DFT (r2SCAN) predicts that TiNbCN in P4/mmm (remark: without LO-TO splitting) has a maximum zone-center phonon frequency (no LO-TO splitting) of 584 cm⁻¹. PET-OMat-S (machine-learned potential) predicts that NaLaNi4Si2 in P-6m2 (remark: without LO-TO splitting) has a maximum zone-center phonon frequency (no LO-TO splitting) of 372 cm⁻¹. PET-OMat-S (machine-learned potential) gives KBa2PCl2 in P-6m2 (remark: without LO-TO splitting) a maximum zone-center phonon frequency (no LO-TO splitting) of 308 cm⁻¹. DFT (LDA) gives YSc2AlN4 in P2/m (remark: without LO-TO splitting) a maximum zone-center phonon frequency (no LO-TO splitting) of 702 cm⁻¹. MACE-MPA-0 (machine-learned potential) predicts that ordered Sr0.5Ca0.5RuO3 in #38 (remark: without LO-TO splitting) has a maximum zone-center phonon frequency (no LO-TO splitting) of 551 cm⁻¹. DFT-PBEsol gives ordered Cd0.25Zn0.75Se in #215 (remark: without LO-TO splitting) a maximum zone-center phonon frequency (no LO-TO splitting) of 210 cm⁻¹. Experiment gives unstrained TiO2 (rutile, P42/mnm) a highest zone-centre phonon of 826 cm⁻¹ (B2g, highest Raman-active mode). DFT (r2SCAN) predicts that TiO2 (titanium dioxide) in #136 (on the lattice of SnO2) (remark: without LO-TO splitting) has a maximum zone-center phonon frequency (no LO-TO splitting) of 653 cm⁻¹. DFT-PBE gives cubic rubidium lead iodide (remark: without LO-TO splitting) a maximum zone-center phonon frequency (no LO-TO splitting) of 63 cm⁻¹. DFT (r2SCAN) predicts that TiGe in #194 (on the lattice of SnGe) (remark: without LO-TO splitting) has a maximum zone-center phonon frequency (no LO-TO splitting) of 191 cm⁻¹. DFT-PBEsol predicts that TaC in Fm-3m (on the lattice of VC) (remark: without LO-TO splitting) has a maximum zone-center phonon frequency (no LO-TO splitting) of 814 cm⁻¹. AM05 gives RePtSb in #216 (on the lattice of MnPtSb) (remark: without LO-TO splitting) a maximum zone-center phonon frequency (no LO-TO splitting) of 161 cm⁻¹. PET-OMat-S (machine-learned potential) gives ordered Hf0.4Zr0.4Ti0.2N in #166 (remark: without LO-TO splitting) a maximum zone-center phonon frequency (no LO-TO splitting) of 536 cm⁻¹.